short-circuited Mo(110)/Hf0.5Zr0.5O2(001)/Mo(110) capacitor with a polar Pca2_1 film, 8 cation planes thick, ordered alloy, bcc Mo strained to fit the film, single domain, polarization counted from cubic fluorite, with Sn in place of all the outermost cations at its top interface, polarized toward the top interface, planes counted from the interface that the polarization points away from
functional: r²SCAN+rVV10
remark: not checked against measurements; an interface reacted
Bader charge averaged over the cations in cation plane 7: 2.66 e
Bader charge averaged over the cations in cation plane 8: 1.39 e

short-circuited Co/wz-Al0.75Y0.25N/Co heterostructure with all layers (0001)-oriented, 8 cation planes thick, ordered alloy with zigzag chains of the rarer cation, hcp Co strained to fit the film, abrupt single-domain model, planes counted from the interface that the polarization points away from
functional: r²SCAN+rVV10
remark: not checked against measurements
Bader charge averaged over the cations in cation plane 7: 2.28 e
Bader charge averaged over the cations in cation plane 8: 2.13 e

short-circuited TiN(111)/Hf0.5Zr0.5O2(001)/TiN(111) capacitor with a polar Pca2_1 film and Ti-terminated electrodes, 8 cation planes thick, ordered alloy, rock-salt TiN strained to fit the film, abrupt single-domain model, polarization counted from cubic fluorite, with 1/2 O removed and 1/2 N added for each outermost cation at its top interface, polarized away from the top interface, planes counted from the interface that the polarization points away from
functional: r²SCAN+rVV10
remark: not checked against measurements; the film became distorted at an interface
Bader charge averaged over the cations in cation plane 7: 2.54 e
Bader charge averaged over the cations in cation plane 8: 1.97 e

polar orthorhombic HfO2(001) thin film (space group Pca2_1) with silicon-terminated MoSi2(001) top and bottom electrodes shorted together, 8 cation planes thick, tetragonal MoSi2 strained to fit the film, abrupt single-domain model, polarization counted from cubic fluorite, polarized from bottom to top, with one O moved from the film's outermost layer into the electrode at the bottom interface, one per 52 Å², neutral cell, planes counted from the interface that the polarization points away from
functional: r²SCAN+rVV10
remark: not checked against measurements
Bader charge averaged over the cations in cation plane 7: 2.65 e
Bader charge averaged over the cations in cation plane 8: 2.40 e